Computed values

crystal, symmetry, case, functional, remark, isotropic hf interaction constant a of ⁶⁹Ga [MHz], axial hyperfine coupling constant b of ⁶⁹Ga (with A∥ = a + 2b) [MHz]
wurtzite GaN, P63mc, "In on Ga's site next to a vacancy of Ga, charge 0, spin 3/2, about Cs symmetry, nucleus: Ga with 4 N at 1.92 to 1.95 Å, 3.88 Å from the atom with the most spin, mean of 2 alike", PBEsol on HSE06 geometries, the isotropic part lacks core polarization, -28.5, -0.60
beta-Ga2O3, -, "Ca_Ga-Zr_Ga, charge +1, spin 1/2, on the Ga site with 6 O at a mean 2.00 Å and the Ga site with 6 O at a mean 2.00 Å, about C1 symmetry, nucleus: Ga with 6 O at 1.94 to 2.08 Å, 4.35 Å from the atom with the most spin", PBEsol on HSE06 geometries, the isotropic part lacks core polarization, -12.4, 0.79